Simulation summary

DFT (LDA) predicts that SnSi5 (No. 119) (remark: doubtful: the gap is so narrow that the bands may be inverted) has an average electron effective mass of 0.27 m_0.

DFT-PBEsol gives InNaSe2 (No. 166) a Hill shear modulus of 25.37 GPa, a Young's modulus (Voigt–Reuss–Hill average) of 63.40 GPa, an elastic stiffness constant C11 of 88.99 GPa, an elastic stiffness constant C12 of 29.81 GPa and an elastic stiffness constant C13 of 22.39 GPa.